Simulation summary

1. ZrIr$_2$Si$_2$ (space group P4/nmm, #129): r2SCAN meta-GGA small-sphere absorption in water over the 400–700 nm range 11 μm²/μm³, small-sphere absorption in water over the 700–1350 nm range 6.7 μm²/μm³
2. Pt$_{12}$In$_3$Sn (space group P4/mmm, #123): r2SCAN meta-GGA small-sphere absorption in water over the 400–700 nm range 12 μm²/μm³, small-sphere absorption in water over the 700–1350 nm range 3.0 μm²/μm³
3. La$_2$PtGa (space group P2$_1$/m, #11): r2SCAN meta-GGA small-sphere absorption in water over the 400–700 nm range 26 μm²/μm³, small-sphere absorption in water over the 700–1350 nm range 5.5 μm²/μm³
4. Mg$_2$PdIn (space group P4/mmm, #123): r2SCAN meta-GGA small-sphere absorption in water over the 400–700 nm range 14 μm²/μm³, small-sphere absorption in water over the 700–1350 nm range 2.3 μm²/μm³
5. Ba2Ag4Ga3Sn (space group P-4m2): r2SCAN meta-GGA small-sphere absorption in water over the 400–700 nm range 28 μm²/μm³, small-sphere absorption in water over the 700–1350 nm range 4.9 μm²/μm³
6. ErAl$_3$ (space group R$\bar{3}$m, #166): r2SCAN meta-GGA small-sphere absorption in water over the 400–700 nm range 10 μm²/μm³, small-sphere absorption in water over the 700–1350 nm range 4.0 μm²/μm³
7. SrAgAlGe$_2$ (space group I$\bar{4}$m2, #119): r2SCAN meta-GGA small-sphere absorption in water over the 400–700 nm range 10 μm²/μm³, small-sphere absorption in water over the 700–1350 nm range 6.6 μm²/μm³
8. Ba2Au2Bi3 (space group C2/m): r2SCAN+rVV10 small-sphere absorption in water over the 400–700 nm range 16 μm²/μm³, small-sphere absorption in water over the 700–1350 nm range 5.0 μm²/μm³
9. Al7Au3Tb (space group R-3c): r2SCAN meta-GGA small-sphere absorption in water over the 400–700 nm range 9.8 μm²/μm³, small-sphere absorption in water over the 700–1350 nm range 3.4 μm²/μm³
10. SrMg2Ga6 (space group Immm): r2SCAN meta-GGA small-sphere absorption in water over the 400–700 nm range 9.3 μm²/μm³, small-sphere absorption in water over the 700–1350 nm range 4.7 μm²/μm³
11. Mg3Ir2Si (space group Fd-3m): r2SCAN meta-GGA small-sphere absorption in water over the 400–700 nm range 12 μm²/μm³, small-sphere absorption in water over the 700–1350 nm range 5.7 μm²/μm³
12. YCu$_2$In (space group Pmma, #51): r2SCAN meta-GGA small-sphere absorption in water over the 400–700 nm range 18 μm²/μm³, small-sphere absorption in water over the 700–1350 nm range 6.1 μm²/μm³
13. TmIrSn (space group P$\bar{6}$2m, #189): r2SCAN meta-GGA small-sphere absorption in water over the 400–700 nm range 11 μm²/μm³, small-sphere absorption in water over the 700–1350 nm range 7.5 μm²/μm³
14. Rh2IrS6 (space group C2/m): r2SCAN meta-GGA small-sphere absorption in water over the 400–700 nm range 7.7 μm²/μm³, small-sphere absorption in water over the 700–1350 nm range 2.9 μm²/μm³
15. La$_3$Au$_5$Zn$_6$ (space group Immm, #71): r2SCAN meta-GGA small-sphere absorption in water over the 400–700 nm range 22 μm²/μm³, small-sphere absorption in water over the 700–1350 nm range 4.4 μm²/μm³
16. BaZnGaAl$_2$ (space group I4mm, #107): r2SCAN meta-GGA small-sphere absorption in water over the 400–700 nm range 12 μm²/μm³, small-sphere absorption in water over the 700–1350 nm range 5.9 μm²/μm³
17. Zr2Cu2Au (space group P4/mbm): r2SCAN meta-GGA small-sphere absorption in water over the 400–700 nm range 14 μm²/μm³, small-sphere absorption in water over the 700–1350 nm range 6.6 μm²/μm³
18. ZrPt$_2$Ag (space group P4/mmm, #123): r2SCAN meta-GGA small-sphere absorption in water over the 400–700 nm range 10 μm²/μm³, small-sphere absorption in water over the 700–1350 nm range 5.8 μm²/μm³
19. CaYIrGa (space group Amm2, #38): r2SCAN meta-GGA small-sphere absorption in water over the 400–700 nm range 19 μm²/μm³, small-sphere absorption in water over the 700–1350 nm range 5.7 μm²/μm³
20. BaSr$_2$LaSe$_4$ (space group P2/m, #10): r2SCAN+rVV10 small-sphere absorption in water over the 400–700 nm range 1.7 μm²/μm³, small-sphere absorption in water over the 700–1350 nm range 19 μm²/μm³
21. TbB2C2 (space group P4/mbm): r2SCAN meta-GGA small-sphere absorption in water over the 400–700 nm range 24 μm²/μm³, small-sphere absorption in water over the 700–1350 nm range 15 μm²/μm³
22. CaRu$_2$B$_6$ (space group Immm, #71): r2SCAN meta-GGA small-sphere absorption in water over the 400–700 nm range 19 μm²/μm³, small-sphere absorption in water over the 700–1350 nm range 5.7 μm²/μm³
23. YAuIn$_5$ (space group P4/mmm, #123): r2SCAN meta-GGA small-sphere absorption in water over the 400–700 nm range 12 μm²/μm³, small-sphere absorption in water over the 700–1350 nm range 3.7 μm²/μm³
24. NiRh$_4$Pt$_3$ (space group I4/mmm, #139): r2SCAN meta-GGA small-sphere absorption in water over the 400–700 nm range 8.7 μm²/μm³, small-sphere absorption in water over the 700–1350 nm range 1.9 μm²/μm³